First-principles data

r2SCAN run on LaCuAl in P-62m finished: free-carrier plasma energy without interband screening = 2.40 eV, lowest principal unscreened plasma frequency = 2.01 eV, lowest plasmon frequency = 12.80 eV, Q_LSP (−ε′/ε″) at 633 nm = 0.11, αs (opaque sample) = 39 %, luminous transmittance of a 10 nm thick film = 20 %
r2SCAN run on Ag7Zn3Ga2 in Fmmm finished: bare plasma frequency ωpl = 7.21 eV, Fermi velocity vF (rms) = 11.0 ×10⁵ m/s, resistivity–mean free path product (ρλ) = 10.9 ×10⁻¹⁶ Ω m², plasma frequency along the direction where it is lowest = 6.98 eV, ωp,max = 7.38 eV, ρλ along the most favorable axis = 10.6 ×10⁻¹⁶ Ω m²
r2SCAN+rVV10 shifted to the HSE06 gap run on CuSbS3 in R-3 finished: computed E_onset − Eg = 0.12 eV, direct absorption edge (α = 10 μm⁻¹) = 1.97 eV, direct-transition absorption coefficient α(589 nm) = 15 per μm, limiting efficiency of a 0.5-micrometre-thick solar cell based on the direct absorption spectrum = 26.2 %
r2SCAN+rVV10 run on La8Ge3PTe4 in R-3m finished: volume-normalized absorption cross section of a small nanosphere in water (400–700 nm) = 12 μm²/μm³, volume-normalized absorption cross section of a small nanosphere in water (700–1350 nm) = 5.9 μm²/μm³
r2SCAN run on Ta6Nb5Al in Immm finished: volume-normalized absorption cross section of a small nanosphere in water (400–700 nm) = 16 μm²/μm³, volume-normalized absorption cross section of a small nanosphere in water (700–1350 nm) = 2.8 μm²/μm³
r2SCAN+SOC run on 1T-zirconium disulphide in P-3m1 finished: valence-band spin splitting = 0.00 meV, linear-in-k valence-band spin-splitting parameter = 0.00 eV Å, SOC-induced conduction-band spin splitting = 0.00 meV, conduction-band spin-splitting coefficient α = 0.00 eV Å
HSE06 run on Sr2Sb2S5 in P21/c finished: computed bandgap = 2.63 eV
r2SCAN run on Sc4HfIr5 in P4/mmm finished: V/N = 16.8 Å3/atom
HSE06 run on manganese(IV) oxide in R-3m finished: computed lowest direct bandgap = 3.47 eV; vs expt.: MnO2 (β, P42/mnm): band gap 0.26 eV
r2SCAN run on Nb4V2Mo3 in P-3m1 finished: total magnetic moment per atom = 0.20 μB/atom
r2SCAN run on LiLaSn2 in Cmcm finished: bare plasma frequency ωpl = 3.20 eV, Fermi velocity vF (rms) = 6.32 ×10⁵ m/s, resistivity–mean free path product (ρλ) = 32.8 ×10⁻¹⁶ Ω m², plasma frequency along the direction where it is lowest = 1.72 eV, ωp,max = 3.79 eV, ρλ along the most favorable axis = 25.1 ×10⁻¹⁶ Ω m²
r2SCAN run on Ti5FeRh6 in Immm finished: site-resolved magnetic moment (Fe) = 2.92 Bohr magnetons
r2SCAN+rVV10 run on Pr3Au3Bi4 in I-43d finished: 6p orbital population per Bi atom (occupied states) = 3.6, barycentre of the filled part of the Bi 6p band referenced to the valence band edge Ev = -2.40 eV
r2SCAN shifted to the HSE06 gap run on Na5Li3Ti5O14 in P1 finished: RI at 589 nm (vibration direction 42° from b) = 1.93, refractive index (589 nm, 42° from c) = 2.08, refractive index at 589 nm for light polarized almost perpendicular to the bc plane = 2.09
r2SCAN+U shifted to the HSE06 gap run on Cu3Mn2O8 in P-1 finished: RI at 589 nm (vibration direction 53° from b) = 2.59, refractive index (589 nm, 35° from c) = 2.75, refractive index n at 35° from [100] (λ = 589 nm) = 3.15
HSE06 run on Bi2Mo3O12 in C2/c finished: computed lowest direct bandgap = 3.78 eV, computed Eg (with SOC) = 3.41 eV, computed Eg^dir (with SOC) = 3.45 eV; vs expt.: Bi2Mo3O12 (P21/c): band gap 2.88 eV